Computed values

RbFe(SeO$_3$)(SeO$_4$) in R$\bar{3}$m | r²SCAN+U | mean Fe spin moment together with the spin it induces in its surroundings: 5 μB
strontium gadolinium molybdenum oxide (Sr$_2$GdMoO$_6$) in P2$_1$/c | r²SCAN+U | mean Gd spin moment together with the spin it induces in its surroundings: 7 μB | mean Mo spin moment together with the spin it induces in its surroundings: 1 μB
Li$_2$Fe(HPO$_4$)(PO$_4$) in P2$_1$ | r²SCAN+U | mean Fe spin moment together with the spin it induces in its surroundings: 5 μB
strontium manganese niobium oxide (Sr$_3$MnNb$_2$O$_9$) in P$\bar{3}$m1 | r²SCAN+U | mean Mn spin moment together with the spin it induces in its surroundings: 5 μB